| crystal | system | functional | remark | PL FWHM (300 K, hole capture, initial charge -2) [eV] |
|---|---|---|---|---|
| sinoite (Si2ON2) | Ni replacing Si | r2SCAN with HSE06 band edges | further charges may be stable | 0.65 |